| compound | symmetry | case | functional | remark | highest phonon wavenumber at q = 0 (without LO–TO splitting) [cm^-1] |
|---|---|---|---|---|---|
| tetragonal Al3Cu2Ti | P4/mmm, no. 123 | - | PBEsol | without LO-TO splitting | 316 |
| tetragonal ZnHgTe2 | I-42d, no. 122 | at p = 3 GPa | N12 | without LO-TO splitting | 201 |
| triclinic SiGeO4 | P1, no. 1 | at p = 2 GPa | r²SCAN | without LO-TO splitting | 1118 |
| tetragonal LuCaS2 | P4/mmm, no. 123 | - | PBEsol | without LO-TO splitting | 333 |
| tetragonal GaAuNi2 | P4/mmm, no. 123 | biaxially strained by +2.4% in the (001) plane, cell otherwise fixed | HSE06 | without LO-TO splitting | 214 |
| tetragonal AsOBr | P4/nmm, no. 129 | - | SevenNet-0+D3(BJ) (machine-learned potential) | without LO-TO splitting | 490 |
| TlPd5As | P4/mmm | on the lattice of CdPd5As | PBEsol | without LO-TO splitting | 252 |
| Nb4Mo3Pt | Pmmm | - | r²SCAN | without LO-TO splitting | 255 |
| tetragonal InCuAg2 | P4/mmm, no. 123 | - | HSE03 | without LO-TO splitting | 159 |
| tetragonal diplatinum silicide | - | [110], [001] shear strain component = +5.4% | optB88-vdW | without LO-TO splitting | 336 |
| tetragonal Cu2BeCl4 | I-42m, no. 121 | at p = 8 GPa | HSE03 | without LO-TO splitting | 597 |
| tetragonal Cu5YAs | P4/mmm, no. 123 | - | MACE-MPA-0 (machine-learned potential) | without LO-TO splitting | 195 |